DFT results

- CuAl₂AsTe₂ in No. 119: PBEsol bulk modulus B 62 GPa
- Ba₂ZrPtO₆ in No. 225: r2SCAN bulk modulus B 175 GPa
- AlAsSiSe in No. 156: rVV10 bulk modulus B 34 GPa
- Sc₂AgP₂O in No. 12: PBEsol bulk modulus B 105 GPa
- InGaSSe in No. 186: rVV10 bulk modulus B 30 GPa
- ScTaO₄ in No. 119: PBEsol bulk modulus B 177 GPa
- SrRhSi in P4/nmm: r2SCAN bulk modulus B 41 GPa
- RbKHgTe in No. 216: PET-OMat-S (machine-learned potential) bulk modulus B 13 GPa
- Cs6Au4BrCl in I4/mmm: rev-vdW-DF2 bulk modulus B 15 GPa
- LuTiN₂ in No. 166: PBEsol bulk modulus B 238 GPa
- Fe₅Al₄Si in No. 123: PBEsol bulk modulus B 202 GPa
- AuPb in No. 11: PBEsol bulk modulus B 76 GPa
- Co₄Mn₃Fe in No. 229: MEAM (force field) bulk modulus B 188 GPa
- Pd₂SiGeS₆ in No. 8: rVV10 bulk modulus B 30 GPa
- Co₇Ag in No. 225: MACE-MPA-0 (machine-learned potential) bulk modulus B 181 GPa
- La2IrTe in R-3m: PET-OMat-S (machine-learned potential) bulk modulus B 61 GPa
- Ca₃GaO in No. 221: HSEsol bulk modulus B 56 GPa
- Rb2AuI in R3m: PBEsol bulk modulus B 11 GPa
- Cu₂Ni₂AgAuIn₄ in No. 8: r2SCAN bulk modulus B 107 GPa
- KIF₆ in No. 148: PET-MAD-S 1.6 (machine-learned potential) bulk modulus B 20 GPa
- CdZn₃S₂Se₂ in No. 38: PBEsol bulk modulus B 66 GPa
- Cd₂SnSiP₄ in No. 121: PBEsol bulk modulus B 73 GPa
- BaCuZn₂Ga in No. 44: PBEsol bulk modulus B 55 GPa
- Ba3Mg3AsN2H3 in R3: MACE-MPA-0 (machine-learned potential) bulk modulus B 43 GPa
- PbZn₅S₄Te₂ in No. 8: PBEsol bulk modulus B 49 GPa
- Li2PdGa in F-43m: PET-OMAD-S (machine-learned potential) bulk modulus B 73 GPa
- Ca₄Cu₄Sb₃As in No. 107: SevenNet-l3i5 (machine-learned potential) bulk modulus B 42 GPa
- Pt₃Mg in No. 65: PET-OMat-S (machine-learned potential) bulk modulus B 178 GPa
- Hf₂W₃ in No. 166: HSE06 bulk modulus B 205 GPa
- Ca₆Mg₃AgAu₂ in No. 65: PET-OMAD-S (machine-learned potential) bulk modulus B 35 GPa
- In4AlSb5 in I-4m2: PBEsol bulk modulus B 44 GPa
- SrMg₂Zn₂ in No. 139: PET-MAD-S 1.6 (machine-learned potential) bulk modulus B 37 GPa